Calculated properties

PBEsol gives Pb₃ZnMg₂Se₃Te₃ (#8) (in the Mg₂ZnCd₃Se₃Te₃ lattice) a lowest optical phonon at the zone centre (negative if imaginary) of 32.06 cm⁻¹.
r2SCAN+rVV10 gives Mo2AlRh (I4/mmm) a formation energy of -0.33 eV/atom.